Simulation summary

[linear response in r2SCAN] Mg2CdB2 [R-3m], spin-orbit: if heavy: electron-phonon mass enhancement parameter λ = 0.31
[DFT-PBEsol] Li16Cu32GaGe3Si12 [Im-3m], wavelength: 633, thickness: 10: difference in reflectivity between polarization directions at a wavelength of 633 nm = 0 points, color coordinate difference a* − b* = 32